Mg4YSc3Ir2 in Amm2, -2.25% (010) biaxial strain, out-of-plane dimension fixed
functional: DFT (PBEsol)
electronic DOS in a window of about ±0.2 eV centered on the Fermi energy: 0.493 states/eV per atom
strain energy: 8.734 meV atom⁻¹
average in-plane normal stress (+ tensile, − compressive): -3.190 GPa

NiRu in P4/mmm
functional: r2SCAN+SOC
electronic DOS in a window of about ±0.2 eV centered on the Fermi energy: 1.176 states/eV per atom

HfFe5 in F-43m, +3.6% uniaxial strain parallel to [110]
functional: HSE06 hybrid DFT
electronic DOS in a window of about ±0.2 eV centered on the Fermi energy: 0.230 states/eV per atom
spin polarisation near the Fermi level: 15.83 %
maximum site-projected spin moment: 3.208 μB
strain energy: 11.80 meV atom⁻¹
applied uniaxial stress (σ > 0 for tension): 7.260 GPa

Mo4GeC2Sb in P-6m2
functional: r2SCAN meta-GGA
electronic DOS in a window of about ±0.2 eV centered on the Fermi energy: 0.520 states/eV per atom

Zr3Rh2NiGa3 in P-62m
functional: DFT-LDA
electronic DOS in a window of about ±0.2 eV centered on the Fermi energy: 0.559 states/eV per atom

CoNiW2Sb4 in P-3m1
functional: r2SCAN meta-GGA
electronic DOS in a window of about ±0.2 eV centered on the Fermi energy: 0.446 states/eV per atom

fcc Cu, (110) plane strained biaxially by +1%
functional: r2SCAN+D3(BJ)
electronic DOS in a window of about ±0.2 eV centered on the Fermi energy: 0.283 states/eV per atom
⟨vF⟩: 11.44 10⁵ m/s
free-carrier plasma energy averaged over all directions: 9.312 eV
direction-averaged ρλ: 6.525 10⁻¹⁶ Ω m²
strain energy: 2.307 meV atom⁻¹
average in-plane normal stress (+ tensile, − compressive): 3.101 GPa
observed: unstrained Cu (Fm-3m): plasma energy = 9.3 eV (optical constants)

CsCl-type RuAl, -3.6% uniaxial strain parallel to [001]
functional: r2SCAN+SOC
electronic DOS in a window of about ±0.2 eV centered on the Fermi energy: 0.719 states/eV per atom
⟨vF⟩: 5.931 10⁵ m/s
free-carrier plasma energy averaged over all directions: 7.977 eV
ħω_p,ab: 7.899 eV
free-carrier plasma energy in the c direction: 8.132 eV
direction-averaged ρλ: 5.684 10⁻¹⁶ Ω m²